According to hybrid DFT (HSE06), V_Ga near the a-Al2O3/a-InGaZnO4 interface (0.4 Å deep in a-InGaZnO4, measured from interface 1) (remark: one site in one model; the glass itself may hold the carrier; the defect moves or rebonds away from this site; includes a wider rearrangement of the stack; this method missed its lab check) has an E_t − E_v (+3/+1), a-InGaZnO4 of 0.66 eV.